DFT results

Within ωB97M-V/SMD//B3LYP-D4, the aqueous cleavage of the Si-O bond of Si-OH at a corner of the cube Si8O12, whose other corners bear H (a cluster model of SiO2) by water (helped by H3PO4) (3 further explicit waters, etchant at 1 mol/L, associative path) (remark: this method missed its lab check; a structure keeps a stray imaginary mode) is found to have a Gibbs energy of the addition intermediate at 25 °C measured from the isolated reactants of 61.4 kJ/mol.